amorphous In-Ga-Sn-O (In:Ga:Sn = 1:1:1) | r2SCAN (remark: a learned potential made the glass; this method missed its lab check) | density: 6.24 g/cm³